Formula & Space group & Case & Theory & Atomic volume [Å³ per atom] \\
\hline
KRuO3 & R-3 & - & r2SCAN & 14.4 \\
C1 Ga1 Ti3 & Pm-3m, #221 & (001)-plane biaxial strain: +1.5% & PET-OMat-S (machine-learned potential) & 14.7 \\
C$_{3}$H$_{12}$AlN & R3m, #160 & (11-20)-plane biaxial strain: +2.4% & rVV10 & 9.1 \\
ordered Ba$_{0.5}$Ca$_{0.5}$HfO$_{3}$ & Fm-3m, #225 & - & LDA & 13.5 \\
Cl1 H3 Sn1 & Cmc2$_{1}$, #36 & under 1 GPa pressure & rev-vdW-DF2 & 16.4 \\
In1 O4 W1 & Cmmm, #65 & uniaxial [010] strain of +2% & PBEsol & 12.2 \\
C1 Ga1 Nb1 Ti1 & Pm, #6 & - & PBEsol & 13.7 \\
Co1 Mn1 Ni3 Pt4 & Imm2, #44 & - & PBEsol & 12.9 \\